1. HfO2 (polar orthorhombic, No. 29) doped with Sc and Nb on 12.5% and 12.5% of the cation sites respectively, stress-free, one quasi-random Hf24Sc4Nb4O64 cell, uniform polarization reversal with the polar and spacer layers swapping roles: PBEsol (remark: not checked against measurements) polarisation switching barrier 73.2 meV per formula unit, energy of the switched state referenced to the as-built state, dopants staying on the same sites 2.8 meV per formula unit, half the switched polarization along c 55.3 μC/cm²
2. beta-gallium sesquioxide, Li at the Ga position neighboring Cl at the O position, in its lowest form at each charge: HSE06 (remark: the supercell may bias an open shell's anisotropy; not checked against measurements) (0/-1) charge transition level above the VBM at -1.5% hydrostatic volume change 1.306 eV, (0/-1) charge transition level above the VBM at +1.5% hydrostatic volume change 1.350 eV, (0/-1) charge transition level above the VBM at -2% biaxial strain in the (001) plane 1.227 eV, (0/-1) charge transition level above the VBM at +2% biaxial strain in the (001) plane 1.349 eV, ε(0/-1) − E_VBM under [100] uniaxial stress at -1% strain 1.293 eV, ε(0/-1) − E_VBM under [100] uniaxial stress at +1% strain 1.364 eV